Computed values

| Formula | Symmetry | Functional | Remark | Highest phonon wavenumber at q = 0 (without LO–TO splitting) [cm⁻¹] |
|---|---|---|---|---|
| V4W | #87 | PBEsol | without LO-TO splitting | 266 |